Simulation summary

Within DFT-PBEsol, cubic trivanadium silicide (external pressure of 8 GPa) is found to have a lowest optical phonon frequency at Γ (imaginary shown as negative) of 107.2 cm-1. WNbAl6 [No. 12] was studied in PET-OMat-S (machine-learned potential), where its lowest optical phonon frequency at Γ (imaginary shown as negative) equals 115.6 cm-1. Pb3HgVP4 [No. 215] (external pressure of 6 GPa) was studied in DFT-PBEsol, where its computed energy band gap equals 0.00 eV. WMo2VS8 [No. 156] (ε_biax = +1.5% in the (0001) plane) was studied in PBE+D3(BJ), where its D(E) averaged from about 0.4 eV below to about 0.4 eV above EF equals 0.156 states/eV per atom, its spin polarization near EF equals -25.15 %, its largest atomic spin magnetic moment equals 0.728 μB, its energy relative to the unstrained structure equals 6.245 meV atom⁻¹ and its mean in-plane stress (negative in compression) equals 3.934 GPa.